DFT results

At the HSE06 level, Ge-site Ba (BaGe) in cristobalite-like germanium(IV) selenide [I-42d] (remark: this charge state isn't settled) shows a distance from the Ba atom to its nearest neighbour, Se (charge -2) of 3.03 Å and a displacement of the Ba atom from the lattice site (charge -2) of 0.11 Å.